[r2SCAN+SOC] MoSi2-type Ti₂Pd (I4/mmm, no. 139): DOS within ~0.2 eV of EF = 0.589 states/eV per atom, mean Fermi speed = 4.478 10⁵ m/s
[DFT-LDA] PbTe₂(001) surface (Pa3̄, no. 205), film 3.8 angstroms in thickness (remark: doubtful: it includes the strain energy of another functional's geometry): E_surf = 0.32 J m-2
[HSE06 hybrid DFT] SnGe₂Se₂Te (P3m1, no. 156), Ga(Ge) center (site 2 of 4), 1 out of 12 (remark: doubtful: it includes the strain energy of another functional's geometry): substitutional energy = -0.05 eV
[OFR2] TiCu₄Al (Cmmm, no. 65): DOS within ~0.4 eV of EF = 0.311 states/eV per atom
[GGA-PBEsol] CuAu-type CuInS₂, O(S) center, 1 out of 16: calculated HOMO-LUMO energy gap ΔEHL = 0.000 eV
[DFT-LDA] SbSeCl (C2/m, no. 12), two-dimensional structure, 4-layer-thick film: CBM depth below vacuum = 5.19 eV
[HSE06 hybrid DFT] La₂Rh₃PdGa₄ (C222, no. 21), Sn(Ga) center (site 1 of 3), 1 out of 12: substitutional energy = 0.15 eV
[r2SCAN meta-GGA] Mg₃Y₃IrCuZn (P3, no. 143), Va(Y)⁰ center, supercell size: 27 atoms: mean radial displacement of the defect's first coordination shell (positive outward) = -0.056 angstrom, maximum displacement of a host atom from its unrelaxed position = 0.439 angstrom